Computed values

[r²SCAN] SrCaNi4Sn2 in P-6m2: incompressibility = 69 GPa
[r²SCAN] orthorhombic intermetallic MgAu2Sn in Cmcm: incompressibility = 87 GPa
[r²SCAN] tetragonal Ti2IrPdCu2Al2 in P-4m2: incompressibility = 176 GPa
[r²SCAN] tetragonal intermetallic La2Pd4ZnAl3 in P-4m2: incompressibility = 101 GPa
[r2SCAN+U] trigonal manganese scandium indium fluoride (MnScInF6) in P312: incompressibility = 33 GPa
[r²SCAN] tetragonal copper magnesium aluminum oxide (CuMg14AlO16) in P4/mmm: incompressibility = 167 GPa
[r²SCAN] orthorhombic TiPS in Immm: incompressibility = 126 GPa
[r²SCAN] tetragonal intermetallic ScHf4Co5 in P4/mmm: incompressibility = 141 GPa